DFT results

formula & space group & functional & remark & result \\
\hline
trigonal HgCd2S2Se & P3m1 & PET-OMat-S (machine-learned potential) & - & C44 13.62 GPa \\
tetragonal FeTe & P4/nmm & r2SCAN+rVV10 & doubtful: the cells may be in different spin or electronic states, so their differences needn't come from the stated change & C44 20.27 GPa \\
FeIrCdPb & P4mm & SevenNet-l3i5 (machine-learned potential) & - & C44 18.58 GPa; polycrystalline Poisson's ratio ν (Hill average) 0.435; polycrystalline P-wave velocity 3.373 km/s; S-wave velocity of the polycrystalline material 1.144 km/s; Debye temperature from elastic constants 148.2 K \\
rhombohedral BiPSTe2 & R3m & LDA & - & C44 25.53 GPa; polycrystalline Poisson's ratio ν (Hill average) 0.247; polycrystalline P-wave velocity 3.364 km/s; S-wave velocity of the polycrystalline material 1.950 km/s; Debye temperature from elastic constants 217.6 K \\
tetragonal LuCo2SnGe & I4mm & PET-OMat-S (machine-learned potential) & - & C44 53.80 GPa \\
cubic Y3TlZnP4 & P-43m & PBE & - & C44 6.81 GPa \\
tetragonal TiNb2CN2 & I4mm & PET-OMat-S (machine-learned potential) & - & C44 113.8 GPa \\
Cr3Fe3Ir2 & P-6m2 & SevenNet-l3i5 (machine-learned potential) & - & C44 35.95 GPa \\